NaY2S3 (space group P-3m1) by r²SCAN -> density 3.73 g/cm³, energy above competing phases 11 meV/atom, cohesive energy 5.21 eV/atom, states at Fermi level 0.22 per eV per atom